DFT results

Task: estimate the r²SCAN + spin-orbit coupling result for ScVFe2 (space group P4/mmm).
Answer: anisotropy constant K -0.18 MJ/m³, E_MAE -0.022 meV per magnetic atom and spin part of the magnetisation 0.38 T

Task: estimate the r2SCAN result for Ba2Ir2Si2B (space group C2/m, No. 12).
Answer: reflectance at 450 nm 37 %, reflectance at 550 nm 35 %, reflectance at 633 nm 39 % and reflectance at 650 nm 39 %

Q: What does r2SCAN give for SrPF (space group Cmcm)?
A: The number of 3p electrons per phosphorus atom in filled states is 3.8, the mean energy of the filled phosphorus 3p states measured from the Fermi level is -3.10 eV, the number of 2p electrons per fluorine atom in filled states is 5.8 and the mean energy of the filled fluorine 2p states measured from the Fermi level is -6.04 eV.

Task: estimate the r2SCAN result for La5Ag2Sb (space group I4/mcm).
Answer: electronic DOS at the Fermi energy 1.00 per eV per atom